Calculated properties

RPBE//rev-vdW-DF2 predicts that the bond scission of adsorbed CF3C(O)CC(CF3)O that gives CF2C(O)CC(CF3)O* and F* on iridium (211) (remark: not checked against measurements) has a reaction energy with each species adsorbed separately of -0.15 eV.
RPBE//rev-vdW-DF2 predicts that the reaction Mo(NH2)(CO)2* → Mo(CO)2* + NH2* on Mo/N-terminated β-Mo2N(001) (remark: this method puts whole depositions too far uphill; the surface itself rearranges) has a reaction energy with each species adsorbed separately of 0.49 eV.
rev-vdW-DF2//r2SCAN+rVV10 gives the etch step *OH + *OH → *O + H2O(g) (H2O forming from OH and a neighbouring OH; once the site has reacted with 2 HCl) on pristine amorphous HfO2 surface (1.19 nm² slab cell) (remark: not checked against measurements; one patch of a glass that a learned potential made; other bonds change too; the initial surface may have a lower form) an E_rxn to the separated products, best site found of 1.14 eV.
r2SCAN+rVV10//rev-vdW-DF2 predicts that the reaction SiH3N(CH3)2* → SiH2N(CH3)2* + H* on Mo(321) (remark: not checked against measurements) has a reaction energy with each species adsorbed separately of -0.85 eV.
RPBE//r2SCAN+rVV10 predicts that the reaction Br* + H* → HBr (ligand's removal by adsorbed hydrogen; following HBr → Br* + H*) on Ru(0001) clean surface (in-plane supercell area 1.01 nm²) (remark: not checked against measurements) has a reaction energy to the separated products of 1.97 eV, a reaction energy to the adsorbed products, before desorption of 2.03 eV and an energy of desorption of the gaseous product of -0.06 eV.
r2SCAN+rVV10//rev-vdW-DF2 predicts that the reaction CH3CH2CH3* → CH3CH2CH2* + H* on Si-terminated NiSi2(111) (remark: not checked against measurements) has a reaction energy with each species adsorbed separately of -0.60 eV.
rev-vdW-DF2 on r2SCAN+rVV10 geometries gives the reaction Si-O + HF → Si-F + H-O of one molecule with one Si-O bond in Si27C18O45H54 supercell representing low-k OSG (SiCOH) with 2 terminal methyls per 3 Si (one bond chosen for a low TS, 1.63 Å long, coordination 3 O + 1 C at the attacked Si and 2 Si at the leaving O, angle at that O 134°) (remark: the same calculation in r2SCAN+rVV10 missed its lab check on reaction energies; the glass is a bond-switching model) an energy change on reaction, starting from the free gas and the gas-free glass (negative when favoured) of -0.25 eV.
r2SCAN+rVV10//rev-vdW-DF2 predicts that the reaction chain-C6* → CCCCC* + C* on Al/Ni-terminated NiAl(110) (chain-C6: a chain of bare carbon atoms) (remark: not checked against measurements) has a reaction energy with each species adsorbed separately of -0.16 eV.
optB88-vdW//rev-vdW-DF2 gives the elementary step Al(CH3CH(CH2)CH3)Br2* ⟶ AlBr2* + CH3CH(CH2)CH3* on Al/Sc-terminated Al3Sc(111) (remark: this method puts whole depositions too far uphill) a reaction energy with each species adsorbed separately of 0.45 eV.
rev-vdW-DF2 predicts that loss of one H atom from adsorbed CH3OH to the surface, forming CH2OH* and H*, on Al-terminated Al3Ta(110) (remark: not checked against measurements) has a reaction energy with each species adsorbed separately of 0.39 eV.
HSE06-D3(BJ)//r2SCAN+rVV10 predicts that the reaction O-H* + GeH4 → O-GeH3* + H2 on amorphous Al2O3 film surface with an areal OH density of 7.2/nm² (in-plane cell area 1.11 nm²) (remark: not checked against measurements; one patch of a glass that a learned potential made; other bonds change too; the slab has a lower form) has a reaction energy with the products still adsorbed, referenced to the separated reactants of -0.29 eV, an overall energy change of reaction from isolated reactants to isolated products of -0.19 eV and an energy required to desorb the gaseous product of 0.10 eV.
optB88-vdW//rev-vdW-DF2 gives *CH2 → *CH + *H on the Ni/Si-terminated NiSi(111) facet (remark: not checked against measurements) a reaction energy with each species adsorbed separately of 0.04 eV.
RPBE//rev-vdW-DF2 gives the reaction CHCHC* + O* → CCHC* + OH* on Rh(111) (remark: not checked against measurements) a reaction energy with each species adsorbed separately of 0.58 eV.
r2SCAN+rVV10 gives the reaction Hf(NEtMe)4 → C12H31HfN4* + H* (by C-H scission; Hf(NEtMe)4 = tetrakis(ethylmethylamido)hafnium) at a full inhibitor layer of butylphosphonic acid (bound by BuPO3H2 → PC4H10O3* + ½ H2; 5.4 per nm²), less one molecule per cell, on clean W(110) surface (in-plane cell area 1.48 nm²) (remark: not checked against measurements; the reference layer relaxed to a lower form) a reaction energy with the products still adsorbed, referenced to the separated reactants of 1.43 eV.
r2SCAN+rVV10 predicts that the reaction [CHO2]* + Ru(EtCp)2 → EtCp* + [CHO2]Ru(EtCp) (Ru(EtCp)2 = bis(ethylcyclopentadienyl)ruthenium) at a full inhibitor layer of HCOOH (bound by HCOOH + OH* → CHO2* + H2O; 4.1 per nm²) on amorphous SiO2 film surface with an areal OH density of 4.1/nm² (in-plane cell area 1.45 nm²) (remark: not checked against measurements; one patch of a glass that a learned potential made; the slab has a lower form) has a reaction energy with the products still adsorbed, referenced to the separated reactants of 1.39 eV and an overall energy change of reaction from isolated reactants to isolated products of 2.57 eV.
rev-vdW-DF2 predicts that the decomposition of adsorbed SiH2I2 to adsorbed SiHI2 and adsorbed H on silicon-terminated tetragonal MoSi2(112) with 16.9 extra silicon atoms preadsorbed per square nanometer (slab cell with a surface area of 1.24 nm²) (remark: not checked against measurements; the surface itself rearranges; the layer rearranges into a lower form than its reference; the layer has a lower arrangement that the search missed) has a reaction energy with each species adsorbed separately of -1.38 eV.